We ran HSEsol on RuNi2Cu3 [Pm] and found that its calculated band gap is 0.00 eV.